Simulation summary

Crystal  Space group  Case  Functional  Remark  Result
LiMnSnO4  Imma  -  r2SCAN+U with independent particles and r2SCAN+U's gap  -  polarization anisotropy of the absorption onset 0.12 eV; ion-clamped dielectric constant within the independent-particle approximation (IPA) 4.26; absorption coefficient at 589 nm 3.40 per μm; photovoltaic efficiency limit for an absorber thickness of 50 nm 5.8 %
ZnAl  R-3m  -  linear response in PBEsol  -  λ 0.45
HfGeTe3(001) surface  Pnma  -  r2SCAN+D4  -  specific surface energy 0.12 J/m²
C8N2F4(021) surface  C2  -  r2SCAN+rVV10  may be polar  specific surface energy 0.17 J/m²
Bi2MnScO6  P2_1/c  -  r²SCAN  -  largest atomic magnetic moment 3.25 Bohr magnetons; saturation magnetic polarisation Js 0.00 T; magnetic energy difference ΔE = E_other − EFM (lowest-energy other order) -2 meV per magnetic atom
SrPtZn  Pnma  (201) surface  r²SCAN  -  specific surface energy 0.85 J/m²
pyrochlore samarium dititanate  -  -  r²SCAN  -  ε∞ 5.50; lowest optical phonon frequency at Γ -35 1/cm; highest optical phonon frequency for q → 0 including the nonanalytic term 757 1/cm
ScSe2  C2/m  -  r²SCAN  -  calculated density 4.59 g/cc; energy relative to the most stable decomposition products 58 meV per atom; cohesive energy per atom 4.61 eV atom⁻¹
MnPt5  Cmmm  -  Meep, on r2SCAN  -  polarization extinction ratio (PER) of the wire grid at 248 nm 19.0 dB; TM transmittance of the wire-grid polarizer at 248 nm 45 %
AgScS2(10-17) surface  R3m  -  r2SCAN+rVV10  -  specific surface energy 0.72 J/m²
ScNiGe  Pnma  -  r2SCAN, from the Fermi surface  -  mean plasma frequency 3.54 eV
Ba3Ta4O12  Im-3m  -  r2SCAN, from the Fermi surface  -  mean plasma frequency 3.67 eV
BiCu3Se4  I-42m  -  HSE  -  computed band gap 0.00 eV
Y2ZrO5  Pnma  -  Boltzmann equation in the hybrid HSE06  -  off-diagonal share of the lattice thermal conductivity at 300 K in an HSE06 BTE calculation 10.77 %; max-to-min anisotropy ratio of the phonon thermal conductivity at 300 K from HSE06 BTE calculations 1.34; phonon thermal conductivity κph in the direction where it is lowest, from the Boltzmann equation with HSE06 at 300 K 5.46 W/(m K); mode-averaged relative phonon linewidth ⟨Γ/ω⟩ (HSE06 + BTE, 300 K) 2.02 %; orientation-averaged phonon thermal conductivity at 300 K calculated with the HSE06 hybrid functional 6.35 W/(m K)
CsNO3 (cesium nitrate)  Pmmn  element: N, hole: whole  r2SCAN, with a whole hole  -  first inflection point of the N K-edge with a full core hole 404.4 eV; position of the first N K-edge XANES peak (full core hole) 404.7 eV; X-ray absorption cross section at the first maximum of the nitrogen K edge in the full-core-hole approximation 6.420 Mb; N K-edge XAS energy at maximum intensity, E_max (FCH) 404.7 eV
Li3ScO3  R-3  -  an optimally tuned hybrid  -  computed band gap 7.77 eV
Ag2CdSnSeS3  Cm  -  r2SCAN+rVV10  -  computed band gap 0.47 eV
Mg2Cd5In5  C2/m  -  linear response in r2SCAN  -  r2SCAN electron-phonon coupling strength 0.74
SrRh4Sb2  P4_2/mnm  -  r2SCAN+rVV10  -  volume per atom 18.8 Å3/atom
calcite-type GaBO3  R-3c  -  HSE  -  ΔEf -2.23 eV atom⁻¹
Cs2HgAsI6  Fm-3m  -  r2SCAN+rVV10  -  calculated density 5.25 g/cc; energy relative to the most stable decomposition products 51 meV per atom; cohesive energy per atom 2.27 eV atom⁻¹; Fermi-level density of states 0.19 per eV per atom
orthorhombic LaScO3  Pnma  -  Boltzmann equation in the hybrid HSE06  -  off-diagonal share of the lattice thermal conductivity at 300 K in an HSE06 BTE calculation 9.00 %; max-to-min anisotropy ratio of the phonon thermal conductivity at 300 K from HSE06 BTE calculations 1.18; phonon thermal conductivity κph in the direction where it is lowest, from the Boltzmann equation with HSE06 at 300 K 4.57 W/(m K); mode-averaged relative phonon linewidth ⟨Γ/ω⟩ (HSE06 + BTE, 300 K) 2.70 %; orientation-averaged phonon thermal conductivity at 300 K calculated with the HSE06 hybrid functional 5.02 W/(m K)
β-silver gallium oxide(110) surface  -  -  r²SCAN  -  specific surface energy 0.94 J/m²
Ti3CBi  Cmcm  -  the Boltzmann equation for a metal (on r2SCAN's electron-phonon coupling, with PBEsol's spin-orbit correction)  -  electron mean free path λ at 300 K (r2SCAN, with any SOC correction) 3.6 nm; ρph(300 K) from r2SCAN with any SOC correction 55.25 μΩ-cm; line resistivity at 8 nm linewidth and 300 K (square cross-section, r2SCAN with any spin-orbit coupling correction) 37.9 μΩ-cm; τ_Drude (300 K, r2SCAN, SOC-corrected where applicable) 10.6 fs; resistivity anisotropy ρ_max/ρ_min 5.19; phonon contribution to the resistivity at T = 300 K along the best-conducting axis 31.15 μΩ-cm